crystal, system, theory, remark, C-Hf distance at the transition state (a bond that the reaction forms) [Å], Ga-F distance at the transition state (a bond that the reaction forms) [Å], Ga-C distance at the transition state (a bond that the reaction breaks) [Å], F-Hf distance at the transition state (a bond that the reaction breaks) [Å], lower bound on the transition state's imaginary frequency [cm-1]
"fluorinated m-HfO2(-111), F areal density 18.3 × 10¹⁴ cm⁻²", "ligand transfer F* + Ga(CH3)3 → CH3* + GaF(CH3)2, which hands CH3 to a top Hf atom (originally bonded to 5 F and 3 O), surface unit cell of 1.31 nm²", r2SCAN+rVV10, "the starting site has a lower form; the surface is metastable, as it has a lower form", 2.40, 1.94, 2.40, 2.03, 72